DFT results

When oxygen on a monolayer of Mo on W(110), after 30 L of O2 at 200 K is calculated with kinetic Monte Carlo on BEEF-vdW (Quantum ESPRESSO), the Θ(O) is 0.99 ML.
We ran the mean of r2SCAN and BEEF-vdW on O/Pt(1 ML)/Ir(111) (3 L O$_{2}$ dosed at 400 K) and found that its E$_{ad}$ of the most recently adsorbed O atoms is -0.64 eV and its ⟨E$_{ads}$(O)⟩ is -0.57 eV.